{"formula": "a-SiO2 with 4.1 surface OH sites per nm²", "case": "band of the bend of OH bonded to Si (mixed with the Si-O stretch of OH bonded to Si; motion of the slab's own bonds; the 3rd highest in wavenumber of 3 such; one mode per cell) at the reacting site before the step O-H* + Si(nPr)(OMe)3 → O-Si(nPr)(OMe)2* + MeOH, 1.5 nm² cell", "xc": "rev-vdW-DF2", "remark": "such values missed their lab check in r2SCAN+rVV10; one small patch, and a learned potential made the glass; less sure, as it couples to atoms that were held", "ω_harm [cm⁻¹]": 817}
{"formula": "GaN(0001) covered by 3/4 ML NH2 + 1/4 ML NH3 at Ga atop sites", "case": "band of the wag of NH2 bonded to Ga (mixed with the torsion of NH3 bonded to Ga; the 2nd highest in wavenumber of 3 such; 3 modes per cell), 1.0 nm² cell", "xc": "rev-vdW-DF2", "remark": "the slab has an unscreened polarization field", "intensity-weighted band center in the harmonic approximation [cm⁻¹]": 637}
{"formula": "hydrogen-terminated silicon (100)-(2×1) with one hydrogen atom at each end of every dimer", "case": "band of the antisymmetric deformation of CH3 bonded to N (mixed with the antisymmetric deformation of CH3 bonded to C; the lower in wavenumber of 2 such; one mode per cell) at the reacting site after the step Si-H* + Hf(NEtMe)4 → Si-NEtMe* + HfH(NEtMe)3, 1.2 nm² cell", "xc": "r2SCAN+rVV10", "remark": "the product may have lower forms", "ω_harm [cm⁻¹]": 1467, "ν̃_harm with H replaced by ²H [cm⁻¹]": 1059}
{"formula": "gaseous RuHF2", "case": "name: difluorohydridoruthenium", "xc": "ωB97X-D3(BJ)", "ω_harm (mode 1 of 6, numbered by increasing wavenumber) [cm⁻¹]": 176, "ω_harm (mode 2 of 6, numbered by increasing wavenumber) [cm⁻¹]": 178, "ω_harm (mode 3 of 6, numbered by increasing wavenumber) [cm⁻¹]": 623, "ω_harm (mode 4 of 6, numbered by increasing wavenumber) [cm⁻¹]": 646, "ω_harm (mode 5 of 6, numbered by increasing wavenumber) [cm⁻¹]": 702, "ω_harm (mode 6 of 6, numbered by increasing wavenumber) [cm⁻¹]": 2214}
{"formula": "β-Si3N4", "case": "(Mg(Si) + Hf(Si)) complex, charge 0, C1 symmetry, local vibrational mode: the 3rd highest of 4, mostly of atoms other than the defect's Mg, in a phonon gap", "xc": "PBEsol at r2SCAN's lattice", "remark": "its lab check passed, but had no case like this", "harmonic vibrational wavenumber [cm⁻¹]": 780}
{"formula": "Ge(100)-(2×1), with one OH and one H on each dimer, and every OH on the same side of the row", "case": "band of the symmetric C-H stretch of CH3 bonded to C (3 modes per cell) at the reacting site after the step O-H* + Hf(NEtMe)4 → O-Hf(NEtMe)3* + HNEtMe, 1.3 nm² cell", "xc": "rev-vdW-DF2", "remark": "the product may have lower forms", "intensity-weighted band center in the harmonic approximation [cm⁻¹]": 2930}
{"formula": "4H-SiC", "case": "(H(i) + O(C)) complex, 4H polytype, charge +1, C1 symmetry, local vibrational mode: the 2nd highest of 4, a bend or wag of H across its bonds to Si and Si", "xc": "PBEsol at r2SCAN's lattice", "remark": "the structure may be metastable in r2SCAN", "harmonic vibrational wavenumber [cm⁻¹]": 1061}
{"formula": "monoclinic HfO2", "case": "(O(i) + Si(Hf)) complex, charge -2, at a 3-fold site of O, C1 symmetry, local vibrational mode: the highest of 3, mainly a stretch of O-Si", "xc": "RPBE at r2SCAN's lattice", "remark": "its lab check passed, but had no case like this", "harmonic vibrational wavenumber [cm⁻¹]": 951}
{"formula": "cubic In2O3", "case": "N(i) center, charge +3, C2 symmetry, local vibrational mode: the 3rd highest of 3", "xc": "RPBE at r2SCAN's lattice", "remark": "its lab check passed, but had no case like this", "harmonic vibrational wavenumber [cm⁻¹]": 831}
{"formula": "gaseous CoOBr2", "case": "name: dibromooxocobalt", "xc": "ωB97X-D3(BJ)", "ω_harm (mode 1 of 6, numbered by increasing wavenumber) [cm⁻¹]": 85, "ω_harm (mode 2 of 6, numbered by increasing wavenumber) [cm⁻¹]": 96, "ω_harm (mode 3 of 6, numbered by increasing wavenumber) [cm⁻¹]": 100, "ω_harm (mode 4 of 6, numbered by increasing wavenumber) [cm⁻¹]": 250, "ω_harm (mode 5 of 6, numbered by increasing wavenumber) [cm⁻¹]": 404, "ω_harm (mode 6 of 6, numbered by increasing wavenumber) [cm⁻¹]": 988}
{"formula": "ZrHfO4", "sg": "#7", "case": "(H(i) + Vac(O)) complex, polar orthorhombic phase, Hf and Zr in alternate (001) planes, charge -3, at a 3-fold site of O, C1 symmetry, local vibrational mode: the 3rd highest of 3", "xc": "RPBE at r2SCAN's lattice", "remark": "may lie within the host's longitudinal optical band", "harmonic mode frequency ω (96-site supercell, Brillouin zone sampled at one point) [cm⁻¹]": 755}
{"formula": "diamond (111) slab with every top-layer C capped by a single H", "case": "band of the bend of CH bonded to three C (2 modes per cell) at the reacting site before the step C-H* + HfCl4 → C-HfCl3* + HCl, 0.9 nm² cell", "xc": "r2SCAN+rVV10", "intensity-weighted band center in the harmonic approximation [cm⁻¹]": 1263, "ν̃_harm with H replaced by ²H [cm⁻¹]": 1068}
{"formula": "ZnGaInO4", "sg": "#10", "case": "(N(O) + N(O)) complex, Ga and Zn ordered in rows, charge +1, Ci but nearly C2h symmetry, local vibrational mode: the highest of 3 found about its light atoms, mainly a stretch of N-N", "xc": "HSE06 at r2SCAN's lattice", "remark": "its lab check passed, but had no case like this; the defect has a further local mode, which wasn't calculated", "harmonic vibrational wavenumber [cm⁻¹]": 1091}